Computed values

crystal & system & method & remark & out-of-plane IR intensity per cell [km/mol] \\
\hline
α-cristobalite SiO$_2$(101) surface with 4.9 single silanol groups per nm² & band of the symmetric C-H stretch of CH3 bonded to Si (3 modes per cell) at the reacting site before the step O-SiMe3* + ZnEt2 → O-ZnEt* + SiMe3Et (earlier: SiMe3(NMe2) binds at O-H and loses NMe2 as HNMe2), simulation cell of 1.6 nm² & r2SCAN+rVV10 & not checked against measurements & 2.2 \\